Simulation summary

Compound & Space group & System & Functional & Remark & Diffusion barrier in the (010) plane without zero-point correction [eV] & Energy barrier to diffusion parallel to the (010) plane with zero-point vibrational energy from r2SCAN [eV] \\
\hline
ZrSi$_{2}$ & Cmcm, orthorhombic & diffusion of interstitial P, resting state: P_Si + kicked-out Si & PBEsol on rescaled r2SCAN geometries & not checked against measurements; a lower path may have been missed & 1.07 & 1.05 \\
TiSi2 & Fddd & Ar migration by the interstitial mechanism, at rest Ar takes a site of Si and pushes that atom out, with a the shortest axis and c the longest & r2SCAN+rVV10 on rescaled r2SCAN geometries & not checked against measurements; the small cell strains the interstitial, raising its energy; the small cell strains the saddle, raising its energy; an unconverged hop may be higher; a lower path may have been missed; by separate channels that join only at a higher energy & 1.03 & 1.03 \\